DFT results

| compound | symmetry | functional | compression modulus [GPa] |
|---|---|---|---|
| IrK4LiSn9 | I4mm, tetragonal | PBEsol | 13 |